Simulation summary

a-InGaZnO4 (cooling rate 3 K/ps), Ga atom (bonded to 4 O; 3.31 Å from the defect) at an O vacancy (charge 0; the missing O was bonded to 2 In and 1 Ga; nearest metals Ga at 1.6 Å, In at 1.8 Å, In at 2.4 Å, Ga at 3.3 Å and Zn at 3.4 Å) by r2SCAN (remark: not checked against measurements; a learned potential made the glass; with the core hole its sign may differ) -> initial-state Ga 1s binding-energy shift (relative to its element's mean in the defect-free film) 0.03 eV, initial-state Ga 1s binding-energy shift (relative to the same atom without the defect) -0.03 eV